Crystal; Symmetry; Theory; Result
Hf3SiC; Cmcm; r2SCAN; "Im ε_inter at ħω = 0.5 eV 41; Im ε_inter at ħω = 0.75 eV 21; Im ε_inter at ħω = 1 eV 15; Im ε_inter at ħω = 1.25 eV 16; Im ε_inter at ħω = 1.5 eV 17; Im ε_inter at ħω = 2 eV 14"
tetragonal Ni4SnZn3; No. 139; r2SCAN; "Im ε_inter at ħω = 0.5 eV 41; Im ε_inter at ħω = 0.75 eV 13; Im ε_inter at ħω = 1 eV 11; Im ε_inter at ħω = 1.25 eV 16; Im ε_inter at ħω = 1.5 eV 15; Im ε_inter at ħω = 2 eV 10"
monoclinic Mo5Nb5V2; No. 12; r2SCAN; "Im ε_inter at ħω = 3 eV 20; Im ε_inter at ħω = 5 eV 17"
tetragonal AuBa2Ga4Pt3; No. 115; r2SCAN; "Im ε_inter at ħω = 3 eV 7.5; Im ε_inter at ħω = 5 eV 5.4"
monoclinic Pt2Sc2Si; No. 15; r2SCAN; "Im ε_inter at ħω = 3 eV 11; Im ε_inter at ħω = 5 eV 9.7"
hexagonal Ge3Mg6Sr2; No. 189; r2SCAN; "Im ε_inter at ħω = 0.5 eV 36; Im ε_inter at ħω = 0.75 eV 17; Im ε_inter at ħω = 1 eV 7.6; Im ε_inter at ħω = 1.25 eV 13; Im ε_inter at ħω = 1.5 eV 23; Im ε_inter at ħω = 2 eV 17"
monoclinic barium bismuthate; No. 12; r2SCAN; "Im ε_inter at ħω = 0.5 eV 0.04; Im ε_inter at ħω = 0.75 eV 1.7; Im ε_inter at ħω = 1 eV 2.4; Im ε_inter at ħω = 1.25 eV 2.7; Im ε_inter at ħω = 1.5 eV 4.2; Im ε_inter at ħω = 2 eV 4.3"
hexagonal Cu6PdSn; No. 187; r2SCAN; "Im ε_inter at ħω = 3 eV 8.9; Im ε_inter at ħω = 5 eV 6.4"
monoclinic C3LaW2Y; No. 8; r2SCAN; "Im ε_inter at ħω = 0.5 eV 48; Im ε_inter at ħω = 0.75 eV 37; Im ε_inter at ħω = 1 eV 33; Im ε_inter at ħω = 1.25 eV 30; Im ε_inter at ħω = 1.5 eV 22; Im ε_inter at ħω = 2 eV 13"
monoclinic InSiY2; No. 11; r2SCAN; "Im ε_inter at ħω = 3 eV 12; Im ε_inter at ħω = 5 eV 9.4"
rhombohedral Ba2LaPd9; No. 166; r2SCAN; "Im ε_inter at ħω = 3 eV 13; Im ε_inter at ħω = 5 eV 6.9"
tetragonal Hf2Rh2Sn; No. 127; r2SCAN; "Im ε_inter at ħω = 3 eV 19; Im ε_inter at ħω = 5 eV 12"
rhombohedral ScSe2Y; No. 166; r2SCAN; "Im ε_inter at ħω = 0.5 eV 13; Im ε_inter at ħω = 0.75 eV 4.9; Im ε_inter at ħω = 1 eV 3.3; Im ε_inter at ħω = 1.25 eV 2.8; Im ε_inter at ħω = 1.5 eV 2.5; Im ε_inter at ħω = 2 eV 2.2"
tetragonal Ge3Pd4Sr2Zn; No. 115; r2SCAN; "Im ε_inter at ħω = 3 eV 5.6; Im ε_inter at ħω = 5 eV 5.3"
Ca2MgZnN; P4/mmm; r2SCAN; "Im ε_inter at ħω = 3 eV 9.0; Im ε_inter at ħω = 5 eV 3.4"
orthorhombic AuBa3Bi3; No. 44; r2SCAN+rVV10; "Im ε_inter at ħω = 3 eV 10; Im ε_inter at ħω = 5 eV 6.2"
Y8GaP3Te4; R-3m; r2SCAN+rVV10; "Im ε_inter at ħω = 3 eV 8.2; Im ε_inter at ħω = 5 eV 10"
tetragonal Ge2Ir2Y; No. 139; r2SCAN; "Im ε_inter at ħω = 3 eV 12; Im ε_inter at ħω = 5 eV 10"
tetragonal LaMg4Sr3; No. 123; r2SCAN; "Im ε_inter at ħω = 3 eV 6.6; Im ε_inter at ħω = 5 eV 2.2"
rhombohedral Hf2Ir3V; No. 166; r2SCAN; "Im ε_inter at ħω = 0.5 eV 45; Im ε_inter at ħω = 0.75 eV 32; Im ε_inter at ħω = 1 eV 35; Im ε_inter at ħω = 1.25 eV 35; Im ε_inter at ħω = 1.5 eV 36; Im ε_inter at ħω = 2 eV 30"
cubic Fe3Mn; No. 223; r2SCAN; "Im ε_inter at ħω = 0.5 eV 53; Im ε_inter at ħω = 0.75 eV 30; Im ε_inter at ħω = 1 eV 32; Im ε_inter at ħω = 1.25 eV 45; Im ε_inter at ħω = 1.5 eV 50; Im ε_inter at ħω = 2 eV 26"
cubic La4Pd12Si; No. 229; r2SCAN; "Im ε_inter at ħω = 3 eV 17; Im ε_inter at ħω = 5 eV 9.5"
tetragonal triiron aluminide; No. 139; r2SCAN; "Im ε_inter at ħω = 3 eV 14; Im ε_inter at ħω = 5 eV 5.8"
rhombohedral IrLaRh2; No. 166; r2SCAN; "Im ε_inter at ħω = 0.5 eV 105; Im ε_inter at ħω = 0.75 eV 68; Im ε_inter at ħω = 1 eV 48; Im ε_inter at ħω = 1.25 eV 48; Im ε_inter at ħω = 1.5 eV 43; Im ε_inter at ħω = 2 eV 26"
tetragonal BaIn2LaRu; No. 123; r2SCAN; "Im ε_inter at ħω = 0.5 eV 19; Im ε_inter at ħω = 0.75 eV 13; Im ε_inter at ħω = 1 eV 13; Im ε_inter at ħω = 1.25 eV 12; Im ε_inter at ħω = 1.5 eV 11; Im ε_inter at ħω = 2 eV 13"
hexagonal AsC2GaSc4; No. 187; r2SCAN; "Im ε_inter at ħω = 0.5 eV 6.0; Im ε_inter at ħω = 0.75 eV 8.5; Im ε_inter at ħω = 1 eV 13; Im ε_inter at ħω = 1.25 eV 20; Im ε_inter at ħω = 1.5 eV 17; Im ε_inter at ħω = 2 eV 13"
Li6PaO6; R-3m; r2SCAN; "Im ε_inter at ħω = 3 eV 1.3; Im ε_inter at ħω = 5 eV 0.42"
CaPd2Ag4; I4/mmm; r2SCAN; "Im ε_inter at ħω = 0.5 eV 43; Im ε_inter at ħω = 0.75 eV 50; Im ε_inter at ħω = 1 eV 35; Im ε_inter at ħω = 1.25 eV 26; Im ε_inter at ħω = 1.5 eV 21; Im ε_inter at ħω = 2 eV 11"
rhombohedral Ir3Mg2Ti2; No. 166; r2SCAN; "Im ε_inter at ħω = 0.5 eV 62; Im ε_inter at ħω = 0.75 eV 54; Im ε_inter at ħω = 1 eV 34; Im ε_inter at ħω = 1.25 eV 27; Im ε_inter at ħω = 1.5 eV 20; Im ε_inter at ħω = 2 eV 15"
5H-AlCaSi; -; r2SCAN; "Im ε_inter at ħω = 3 eV 12; Im ε_inter at ħω = 5 eV 6.8"
hexagonal AuSrZn; No. 187; r2SCAN; "Im ε_inter at ħω = 0.5 eV 71; Im ε_inter at ħω = 0.75 eV 25; Im ε_inter at ħω = 1 eV 9.5; Im ε_inter at ħω = 1.25 eV 6.7; Im ε_inter at ħω = 1.5 eV 14; Im ε_inter at ħω = 2 eV 13"
hexagonal CuInSc; No. 189; r2SCAN; "Im ε_inter at ħω = 3 eV 11; Im ε_inter at ħω = 5 eV 7.6"